Calculations on a neutral vacant Sr site in BaSrMg4 (F-43m) (24-atom cell) with r2SCAN meta-GGA yield a density of states N(E) averaged over approximately EF ± 0.4 eV of 0.809 states/eV per atom.

With vdW-DF-cx, we obtain for Al at the Sc position (6-fold site) in Sc7Cl12 (R-3) (1 in 14) a density of states N(E) averaged over approximately EF ± 0.4 eV of 0.677 states/eV per atom.

With BLYP, we obtain for Hf6O (R-3) a density of states N(E) averaged over approximately EF ± 0.4 eV of 0.610 states/eV per atom.

With r2SCAN+rVV10, we obtain for Mn at the Fe position in FeAl6 (Cmcm) (1 in 4) a density of states N(E) averaged over approximately EF ± 0.4 eV of 0.293 states/eV per atom.

With HSE06 hybrid DFT, we obtain for Co at the Si position (site 6 of 9) in Sn2Si9C (P3m1) (1 in 27) a density of states N(E) averaged over approximately EF ± 0.4 eV of 0.149 states/eV per atom.

Calculations on Pd at the Pt position in CoPtCu2 (P4mm) (1 in 8) with r2SCAN meta-GGA yield a density of states N(E) averaged over approximately EF ± 0.4 eV of 0.598 states/eV per atom, a spin polarization near EF of -43.03 %, a net μ_spin per cell of 16.51 μB and a maximum spin magnetic moment on a single atom of 2.045 μB.

With DFT (PBEsol), we obtain for neutral Y on the Au site (8-fold site) in Y5RhAu4 (P4/mmm) (40-atom cell) a density of states N(E) averaged over approximately EF ± 0.4 eV of 0.770 states/eV per atom.

Calculations on Ba2Au4AlGe3 (P-4m2) with AM05 yield a density of states N(E) averaged over approximately EF ± 0.4 eV of 0.455 states/eV per atom.

Calculations on V5Sb4 (I4/m) with OFR2 yield a density of states N(E) averaged over approximately EF ± 0.4 eV of 0.733 states/eV per atom.

With DFT (PBEsol), we obtain for a neutral vacant Ge site (site 2 of 3) in Sr2PtNi3Ge4 (P-4m2) (30-atom cell) a density of states N(E) averaged over approximately EF ± 0.4 eV of 0.640 states/eV per atom.

With optB88-vdW, we obtain for vanadium at the Ti position (next to 8 Al, 1 Ta and 3 Ti) in Ti5TaAl6 (Cmmm) (1 in 15) a density of states N(E) averaged over approximately EF ± 0.4 eV of 0.769 states/eV per atom.

With HISS, we obtain for a neutral Pt vacancy (site 2 of 4) in Pt9In2Bi (P4/mmm) (24-atom cell) a density of states N(E) averaged over approximately EF ± 0.4 eV of 0.303 states/eV per atom.

With DFT-LDA, we obtain for Ga at the Al position in MoSi2-type Cr2Al (1 in 9) (remark: doubtful: the average over energy may be far from the value at the Fermi level itself, and can even change the other way) a density of states N(E) averaged over approximately EF ± 0.4 eV of 0.790 states/eV per atom.

With DFT-LDA, we obtain for Al at the Si position (site 2 of 4) in Sn4Si4C5Ge3 (P1) (1 in 8) a density of states N(E) averaged over approximately EF ± 0.4 eV of 0.090 states/eV per atom.

With r2SCAN meta-GGA, we obtain for a neutral Hf vacancy in HfTiSi4 (F222) (36-atom cell) a density of states N(E) averaged over approximately EF ± 0.4 eV of 0.380 states/eV per atom.

With HSE06 hybrid DFT, we obtain for Zn substituting for Al (next to 5 Al, 4 Ni and 4 Pt) in RhPtNiAl3 (P4mm) (1 in 12) a density of states N(E) averaged over approximately EF ± 0.4 eV of 0.266 states/eV per atom.

With DFT (PBEsol), we obtain for Ni at the Cu position (site 9 of 10) in AgCu19 (P-1) (1 in 38) a density of states N(E) averaged over approximately EF ± 0.4 eV of 0.316 states/eV per atom.

With DFT (PBEsol), we obtain for Y3RuAu2 (P4/mmm) a density of states N(E) averaged over approximately EF ± 0.4 eV of 0.628 states/eV per atom.

With DFT (PBEsol), we obtain for vanadium at the Hf position in ScHfZr6 (Amm2) (1 in 4) a density of states N(E) averaged over approximately EF ± 0.4 eV of 1.072 states/eV per atom.

With r2SCAN meta-GGA, we obtain for a neutral Si vacancy (site 1 of 2) in La2AgSi3 (Fmmm) (24-atom cell) a density of states N(E) averaged over approximately EF ± 0.4 eV of 0.508 states/eV per atom.

With SOGGA, we obtain for a neutral In interstitial in RhIn4 (P2/m) (30-atom cell) a density of states N(E) averaged over approximately EF ± 0.4 eV of 0.500 states/eV per atom.

Calculations on the HfPo(11-20) surface (P63/mmc) (7.4 Å film) with r2SCAN meta-GGA yield a density of states N(E) averaged over approximately EF ± 0.4 eV of 0.505 states/eV per atom.

Calculations on Ag9ZnAl2 (P4/mmm) with rev-vdW-DF2 yield a density of states N(E) averaged over approximately EF ± 0.4 eV of 0.295 states/eV per atom.

With N12, we obtain for Re substituting for Cu in Pt7Cu (Fm-3m) (1 in 4) (remark: doubtful) a density of states N(E) averaged over approximately EF ± 0.4 eV of 1.185 states/eV per atom.

With AM05, we obtain for Ru6IrAg (P4/mmm) a density of states N(E) averaged over approximately EF ± 0.4 eV of 1.187 states/eV per atom.

Calculations on Sr at the Ag position in L12 Ag3In (1 in 24) with r2SCAN+SOC yield a density of states N(E) averaged over approximately EF ± 0.4 eV of 0.326 states/eV per atom.

Calculations on a neutral vacant Cu site (site 4 of 5) in NiAgCu5 (I4mm) (35-atom cell) with vdW-DF3-opt1 yield a density of states N(E) averaged over approximately EF ± 0.4 eV of 0.574 states/eV per atom.

With r2SCAN meta-GGA, we obtain for Fe7Ni (P4/mmm) a density of states N(E) averaged over approximately EF ± 0.4 eV of 0.837 states/eV per atom, a spin polarization near EF of -65.51 % and a maximum spin magnetic moment on a single atom of 2.658 μB.

With HSE12, we obtain for Ga at the Nb position in AlB2-type niobium diboride (12.5% Ga) a density of states N(E) averaged over approximately EF ± 0.4 eV of 0.283 states/eV per atom.

Calculations on Pt at the Rh position (next to 8 Al and 6 Ni) in RhNiAl2 (P4/mmm) (16.7% Pt) with r2SCAN+rVV10 yield a density of states N(E) averaged over approximately EF ± 0.4 eV of 0.501 states/eV per atom.

With DFT (PBEsol), we obtain for In at the Ge position (site 3 of 3) in Ca2NbPt3Ge4 (C222) (1 in 12) a density of states N(E) averaged over approximately EF ± 0.4 eV of 0.478 states/eV per atom.

With DFT (PBEsol), we obtain for Ir2Ni4GaSi (P-4m2) a density of states N(E) averaged over approximately EF ± 0.4 eV of 1.022 states/eV per atom, a spin polarization near EF of -19.94 % and a maximum spin magnetic moment on a single atom of 0.477 μB.